{"formula": "the aqueous cleavage of the Si-O bond of Si(OSiH3)3-OH (a cluster model of SiO2) by water (helped by ethylenediamine)", "case": "3 further explicit waters, etchant at 1 mol/L, associative path", "xc": "ωB97M-V/SMD//B3LYP-D4", "remark": "this method missed its lab check", "electronic energy of the adduct (third intermediate) referenced to the infinitely separated reactants [kJ mol⁻¹]": -38.8, "electronic energy of the fourth transition state relative to the separated reactants (Si-O breaks and H transfer) [kJ/mol]": -28.1, "electronic energy of the exit-channel complex relative to the separated-reactant asymptote [kJ mol⁻¹]": -62.8}